Simulation summary

According to r²SCAN, the (001) surface of Sr2Gd5As3Te4 (I4/mmm) has a surface formation energy of 0.29 J/m2.

According to r²SCAN, V_N^{0} in tetragonal Ti4ON (I4_1md, #109) (N-rich limit) has a ΔEf of 4.04 eV.

According to PET-MAD corrected by r2SCAN, by classical dynamics, rock-salt SrO (element: O, temperature: 1200, vacancies: 2) (remark: an upper limit) has a log10 of the O tracer diffusion coefficient (or its upper bound) at 1200 K with 2% O vacancies, from MD with a DFT-corrected potential of -8.42 cm²/s and a log₁₀ of the 1200 K O ionic conductivity σ (O vacancy fraction 2%, may be an upper limit) of -3.19 log₁₀ of S/cm.

At the LDA level, V_Pd^{0} in orthorhombic TaPd2 (Immm, #71) shows a net moment change per monovacancy (ΔM_vac) of 0.00 Bohr magnetons.

At the G₀W₀@r2SCAN level, monoclinic In2(O2)F4 (C2/m, #12) shows a computed G₀W₀ gap of 4.85 eV.

According to r²SCAN, cubic Hf3MoN4 (Pm-3m, #221) has a density ρ of 12.59 g/cc, an energy above the lowest-energy combination of other phases of 156 meV atom⁻¹, a cohesive energy of 6.97 eV/atom and a Fermi-level density of states of 0.29 per eV per atom.

At the r²SCAN level, orthorhombic Ta2WC2 (Pnma, #62) shows a density ρ of 15.39 g/cc, an energy above the lowest-energy combination of other phases of 57 meV atom⁻¹, a cohesive energy of 8.31 eV/atom and a Fermi-level density of states of 0.39 per eV per atom.

According to r²SCAN, orthorhombic NdRhO3 (Cmcm, #63) has an E_form of -2.33 eV/atom.

At the r²SCAN level, orthorhombic HgCd3O4 (Cmmm, #65) shows a bulk modulus of 118 GPa.

According to r2SCAN+rVV10, Tl3NbS4 (Pnma) has a density ρ of 6.03 g/cc, an energy above the lowest-energy combination of other phases of 10 meV atom⁻¹ and a cohesive energy of 4.03 eV/atom.

According to the study of adsorption in HSE06+D4 (starting from r2SCAN's structures), orthorhombic PdIn3(101) surface (Pnma, #62) has an E_ads(H) from HSE06+D4 of 0.17 eV, a CO adsorption energy (HSE06+D4) of -0.79 eV and a ΔΔE_ads(H − CO) with the D4-corrected HSE06 hybrid functional of 0.96 eV.

At the r²SCAN level, rhombohedral Ba4SnO6(01-11) surface (R-3c, #167) shows a surface formation energy of 0.83 J/m2.

At the r²SCAN level, rhombohedral TlBiS2 (R-3m, #166) shows an E_form of -0.49 eV/atom.

According to r²SCAN, monoclinic Pd6AuHg (C2/m, #12) has a volume per atom of 15.8 Å³ per atom.

According to PBEsol, orthorhombic SrLa4NiS4 (Cmcm, #63) has a volume per atom of 24.5 Å³ per atom.

At the a learned potential, on slabs that it relaxed and DFT didn't level, hexagonal YBe2 (P6/mmm, #191) (face: (0 0 1)) shows an area-weighted surface energy of the Wulff shape (MLIP-relaxed slabs, no DFT relaxation) of 1.30 J/m2, a Wulff area fraction of the main facet family from slabs relaxed with a machine-learning potential but not with DFT of 96 %, a flatness of the equilibrium crystal shape from slabs relaxed with a machine-learning potential rather than DFT of 1.26, an equilibrium crystal shape (ECS) elongation from MLFF-relaxed slabs without DFT relaxation of 1, a Wulff shape sphericity (MLIP-relaxed slabs, no DFT relaxation) of 0.88 and a Wulff area fraction of {001} from slabs relaxed with a machine-learned potential and not with DFT of 1 %.

At the r²SCAN level, monoclinic Si4N5 (C2/m, #12) shows a density ρ of 2.94 g/cc, an energy above the lowest-energy combination of other phases of 87 meV atom⁻¹ and a cohesive energy of 5.89 eV/atom.

According to r²SCAN, orthorhombic HfAs2 (Pnma, #62) has a density ρ of 9.66 g/cc, an energy above the lowest-energy combination of other phases of -29 meV atom⁻¹, a cohesive energy of 4.88 eV/atom and a Fermi-level density of states of 0.09 per eV per atom.

At the r2SCAN+U level, monoclinic W2O5 (C2/c, #15) shows a maximum local moment m_max of 0.38 Bohr magnetons, a magnetization of 0.00 T and a min(E_non-FM) − EFM of -4 meV per magnetic atom.

At the r²SCAN level, Ru3Al (P63/mmc) shows an E_form of -0.11 eV/atom.

According to G₀W₀@r2SCAN, before the exciton, monoclinic HfV2MoO10 (Pc, #7) has a one-shot GW bandgap before subtracting the exciton binding energy of 3.87 eV.

According to r²SCAN, hexagonal Ti6ZnAl (P-6m2, #187) (remark: the magnetic order is undecided) has a maximum local moment m_max of 0.75 Bohr magnetons, a magnetization of 0.00 T and an absolute value of the spin polarization at EF of 0.00 %.

According to the study of a defect in HSE06 (with r2SCAN's lattice and size correction), H_i in tetragonal Bi4TiSi2O12 (I-42d, #122) has a depth of the hydrogen interstitial donor level below the conduction band edge, from HSE06 of 1.67 eV, a HSE06 acceptor ionisation energy of the defect, measured from the top of the valence band of 3.39 eV, a depth of the deepest CTL from the closest band edge (HSE06 hybrid functional) of 1.67 eV and a HSE06 formation energy of H_i⁺ at the VBM (H2 gas reference) of -1.70 eV.

According to r2SCAN+U, the (132) surface of orthorhombic Fe3V2O8(AsO4) (Cmcm, #63) has an ionization potential of 7.96 eV.